Simulation summary

Within r2SCAN, BaAgZn2Ga in Imm2 (pressure: 1 GPa) is found to have a lowest zone-center optical phonon frequency (negative if imaginary) of 41.40 cm^-1.
NiInSn in I4/mmm was studied in MACE-MPA-0 (machine-learned potential), where its lowest zone-center optical phonon frequency (negative if imaginary) equals 55.79 cm^-1.
Within PET-MAD-S 1.6 (machine-learned potential), Li2ScYSe4 in P2/m is found to have a lowest zone-center optical phonon frequency (negative if imaginary) of 69.75 cm^-1.
Within r2SCAN, RbAgSi2 in P4/mmm is found to have a lowest zone-center optical phonon frequency (negative if imaginary) of 28.55 cm^-1.
Within r2SCAN, TaRhAl in Imma (on the lattice of TaCuAl) is found to have a lowest zone-center optical phonon frequency (negative if imaginary) of -54.10 cm^-1.
Pd5Zn in Cmmm was studied in PBEsol, where its lowest zone-center optical phonon frequency (negative if imaginary) equals 124.6 cm^-1.
Within r2SCAN, SrCo3Ga2 in P6/mmm (in the unit cell of SrIr3Ga2) (remark: doubtful) is found to have a lowest zone-center optical phonon frequency (negative if imaginary) of 83.99 cm^-1.
Within r2SCAN, Ta2CoRu5 in I4/mmm (pressure: 6 GPa) is found to have a lowest zone-center optical phonon frequency (negative if imaginary) of 68.57 cm^-1.
Within GFN1-xTB (tight binding), GeSi5C5Sn in P3m1 is found to have a lowest zone-center optical phonon frequency (negative if imaginary) of 67.84 cm^-1.
Within PET-OMat-S (machine-learned potential), Pd2Cu2Zn in I4/mmm (on the lattice of Pd2Au2Zn) is found to have a lowest zone-center optical phonon frequency (negative if imaginary) of 60.34 cm^-1.
Within r2SCAN, Ba2TlAlO5 in Imma is found to have a lowest zone-center optical phonon frequency (negative if imaginary) of -257.0 cm^-1.
Hf2GeSb3 in P-4m2 was studied in PET-OMat-S (machine-learned potential), where its lowest zone-center optical phonon frequency (negative if imaginary) equals 66.39 cm^-1.